Calculated properties

When Fe₂Pt₅Ni₃ [#12] is calculated with DFT (r2SCAN) (remark: doubtful: it includes the strain energy of another functional's geometry), the enthalpy of formation is -0.3 eV per atom.
We ran hybrid DFT (HSE06) on FePt₂Pd₂Ni₃ [#10] and found that its enthalpy of formation is -0.3 eV per atom.
When Cd₂HgSSe₂ [#119] is calculated with PET-MAD-S 1.6 (machine-learned potential), the enthalpy of formation is -0.6 eV per atom.
We ran DFT (PBEsol) on Sc₄Pd₄SnPb [#83] and found that its enthalpy of formation is -0.9 eV per atom.
We ran r2SCAN+D3(BJ)+SOC on Sc3RhAl3Sn2 [P-62m] and found that its enthalpy of formation is -0.8 eV per atom.
We ran SevenNet-l3i5 (machine-learned potential) on In₂Ga₃Al₃N₈ [#160] and found that its enthalpy of formation is -0.3 eV per atom.
When EuZnIn [#44] is calculated with PET-OMat-S (machine-learned potential), the enthalpy of formation is -0.4 eV per atom.
When Ca₆SnSiO₂ [#51] is calculated with hybrid DFT (HSE06), the enthalpy of formation is -1.6 eV per atom.
When Mg₂Pd₄Pt₂B [#139] is calculated with DFT (PBEsol), the enthalpy of formation is -0.6 eV per atom.
When BaLaNO [#29] is calculated with optB88-vdW (remark: doubtful: it includes the strain energy of another functional's geometry), the enthalpy of formation is -2.3 eV per atom.
We ran DFT (r2SCAN) on ScNi2Cu4 [I4/mmm] and found that its enthalpy of formation is -0.1 eV per atom.
When TiMo₃ [#71] is calculated with DFT (PBEsol), the enthalpy of formation is -0.2 eV per atom.